Computed values

Crystal	Case	Method	Remark	Result
fluorinated monoclinic-phase HfO2(001), 7.6 bridging F per nm², after adsorbing 0.9 HF per nm²	1.05 nm² supercell	r2SCAN+rVV10	the starting surface has a lower form	mean Bader charge before modification of surface Hf bonded to 1 F of the added atoms 2.72 e; post-modification mean Bader charge of surface Hf bound to 1 added F 2.81 e; mean back-bond length before the modification step for surface hafnium that takes up 1 added F (only bonds to fluorine and oxygen that remain intact) 2.071 Å; mean bond length of the unbroken Hf–F and Hf–O backbonds after surface modification (surface Hf bound to 1 of the added F atoms) 2.151 Å
hydroxylated β-Ga2O3(010), with 5.8 terminal OH and 5.8 bridging OH per nm², after adsorbing 4.4 HF per nm²	1.37 nm² cell	r2SCAN+rVV10	-	mean Bader charge before modification of surface Ga bonded to 1 F of the added atoms 2.00 e; post-modification mean Bader charge of surface Ga bound to 1 added F 2.08 e; mean Ga–O back-bond length before modification, for back bonds that stay intact, surface Ga bonded to 1 of the added F 1.937 Å; mean bond distance from surface Ga carrying 1 added F to its back-bonded O neighbours, intact bonds, after modification 1.956 Å